DFT results

CuCoCr2Te6 (space group R3m) | r2SCAN+rVV10 | volume 24.1 Å³/atom
BiHfTaO6 (space group Pna21) | HSE06 | volume 13.3 Å³/atom
Nb3Mn3ZnSi2 (space group P-6) | r2SCAN | volume 14.9 Å³/atom
Mn2Ir3Al3 (space group P4/mmm) | r2SCAN | volume 13.8 Å³/atom
Cs9SrW5TcO24 (space group P1) | HSE06 | volume 25.4 Å³/atom
Zn2O(CN2) (space group P3m1) | r2SCAN+rVV10 | volume 11.8 Å³/atom
LaAgMgSe3 (space group Pnma) | r2SCAN+rVV10 | volume 23.7 Å³/atom
GeAs2Se5 (space group P21) | r2SCAN+rVV10 | volume 26.3 Å³/atom
MgSb2SiTe6 (space group P3), no spin | r2SCAN+rVV10 | volume 31.8 Å³/atom
In5Si2 (space group C2/m) | r2SCAN | volume 25.3 Å³/atom
Au2HfO5 (space group P1) | r2SCAN | volume 13.3 Å³/atom
La2MoN3 (space group C2/m) | r2SCAN | volume 15.6 Å³/atom